{"compound": "CdGe7P2", "space_group": "I-4m2, No. 119", "method": "r2SCAN+rVV10", "modulus of elasticity in shear [GPa]": 44, "elastic modulus [GPa]": 110}
{"compound": "Ga3AlTeSe3", "space_group": "P3m1, No. 156", "method": "r2SCAN+D4", "modulus of elasticity in shear [GPa]": 18, "elastic modulus [GPa]": 44}
{"compound": "MgNi6As4", "space_group": "P-6m2, No. 187", "method": "r²SCAN", "modulus of elasticity in shear [GPa]": 37, "elastic modulus [GPa]": 103}
{"compound": "LiBiSe2", "space_group": "P-3m1, No. 164", "method": "r2SCAN+rVV10", "modulus of elasticity in shear [GPa]": 23, "elastic modulus [GPa]": 58}